cubic perovskite lanthanum aluminate / PBEsol+D3(BJ) / calculated band gap: 3.4 eV [lab value: LaAlO3 (perovskite, R-3c): band gap 5.6 eV]
tetragonal ordered Mo0.5W0.5O3 (P4mm), +2.4% (110) biaxial strain / GW (G0W0@PBEsol) (remark: doubtful: the cells may differ in a second way, such as a distortion that only some of them made, so their differences needn't come from the stated change) / calculated band gap: 1.2 eV
rhombohedral InGaO3 (R32) / RPBE / calculated band gap: 1.8 eV [lab value: InGaO3 (β-Ga2O3 type, C2/m): band gap 3.3 eV (approximate)]
trigonal Mg4GeSiO8 (P3m1) / PBE0@PBE / calculated band gap: 6.6 eV